HISS predicts that H interstitial in low-density amorphous InGaZnO4 (4.75 g/cm³) (structure 8, 168 atoms per cell, E_F = E_C, μ = ½E(H2)) (remark: a learned potential made the glass; not checked against measurements; includes a lasting rearrangement of the glass) has a formation energy of a hydroxyl with two nearby trapped electrons at the most stable site in charge state -1 of -0.85 eV.